## Cl guest atoms at the symmetric (11-22)[1-100] tilt boundary of hcp Ru, substitutional at Ru site, 4.23 solute atoms/nm²
r2SCAN + Landauer transport results
remark: this method missed its lab check on pure metals' clean boundaries; may not be converged
specific resistance added to the clean boundary's: 0.271 fΩ m²
specific resistance: 0.663 fΩ m²
mean electron reflection probability: 52.6 %
Landauer conductance per area: 0.7942 ×10¹⁵ S/m²

## interstitial O at the asymmetric 52.2° grain boundary (3 -4 0)/(2 -11 10) (Σ75) in fcc Cu, site ranked 13 of 96 from the most stable by a learned potential, 1.04 solute atoms per nm²
LAK + Landauer transport results
remark: the same calculation in r2SCAN missed its lab check on pure metals' clean boundaries; may depend on the cell's size; may not be converged
specific resistance added to the clean boundary's: 0.112 fΩ m²
specific resistance: 0.313 fΩ m²
mean electron reflection probability: 26.8 %
Landauer conductance per area: 0.8541 ×10¹⁵ S/m²

## Σ5 (001) twist bicrystal of bcc Mo with Mg at the interface, substitutional at Mo site, 2.01 solute atoms/nm²
PBEsol + Landauer transport results
remark: the same calculation in r2SCAN missed its lab check on pure metals' clean boundaries; may not be converged
specific resistance added to the clean boundary's: 0.020 fΩ m²
specific resistance: 1.09 fΩ m²
mean electron reflection probability: 58.1 %
Landauer conductance per area: 0.5330 ×10¹⁵ S/m²

## P on the Al site at the Σ3 (111)[1-10] symmetric tilt grain boundary of CsCl-type NiAl, areal solute density 3.52 atoms/nm²
LAK + Landauer transport results
remark: the same calculation in r2SCAN missed its lab check on pure metals' clean boundaries; may not be converged
specific resistance added to the clean boundary's: 0.215 fΩ m²
specific resistance: 0.933 fΩ m²
mean electron reflection probability: 50.2 %
Landauer conductance per area: 0.5380 ×10¹⁵ S/m²

## aluminum at a Σ5 (001) twist grain boundary in face-centered cubic rhodium, substitutional at Rh site, 1.38 solute atoms/nm²
PBEsol + Landauer transport results
remark: the same calculation in r2SCAN missed its lab check on pure metals' clean boundaries; may not be converged
specific resistance added to the clean boundary's: 0.038 fΩ m²
specific resistance: 0.460 fΩ m²
mean electron reflection probability: 52.1 %
Landauer conductance per area: 1.133 ×10¹⁵ S/m²